Computed values

| crystal | symmetry | method | average volume per atom [A^3/atom] |
|---|---|---|---|
| Ca2LaZn4Si4 | Immm | r2SCAN | 19.9 |
| triclinic C10H8Cl2N2O3S2Sb2 | P-1 | r2SCAN+rVV10 | 13.9 |
| hexagonal Hf-Nb-Ir compound Hf3Nb2Ir3 | P6_3/mcm | r2SCAN | 18.1 |
| tetragonal Sc-Mg-Ru compound Sc4MgRu5 | P4/mmm | r2SCAN | 16.1 |
| monoclinic sodium thallium silver bromide (Na2Tl3AgBr6) | C2/m | r2SCAN+rVV10 | 29.8 |
| monoclinic silver chromium fluoride (AgCrF4) | P2_1/c | r2SCAN+U | 12.9 |
| tetragonal La2 Rh4 Sb3 Te1 | P-4m2 | r2SCAN | 22.0 |
| orthorhombic Y-Pt-Ag-Ga compound Y2PtAgGa4 | Amm2 | r2SCAN | 18.6 |